Computed values

Calculations on the reaction Mg(C5H5)2(g) + NH2* → NH(MgC5H5)* + C5H6(g) (exchange with a surface group; the two bonds swap partners) at a surface Ga atom on Al₀.₂₅Ga₀.₇₅N(0001) with co-adsorbed H on surrounding sites (0.75 ML H coverage, H on an adjacent Ga, 1.04 nm² surface cell) with r2SCAN+rVV10 (remark: one random arrangement of the alloy; the surface rearranged as it relaxed) yield a product-state bond length of the newly formed Mg–N bond of 2.02 Å.

With r2SCAN+rVV10, we obtain for the reaction N-H* + MgCp2 → N-Mg(C5H5)* + CpH (first ligand exchange) on AlN(10-10) with adsorbed NH₂ (one per top Al) and H (one per top N) (0.93 nm² simulation cell) a product-state bond length of the newly formed Mg–N bond of 2.12 Å.